DFT results

Ru(CH2CHCCH2)/Ru(10-15) by rev-vdW-DF2 => shortest bond from adsorbate Ru to surface Ru 2.49 Å, shortest bond from adsorbate C to surface Ru 2.06 Å, longest C-C bond length within the adsorbate 1.46 Å, longest Ru-C bond length within the adsorbate 2.52 Å